{"formula": "SnTe5(10-10)", "sg": "P-3m1", "xc": "r2SCAN+rVV10", "remark": "perhaps lowered by a distortion", "surface energy [J/m2]": 0.4}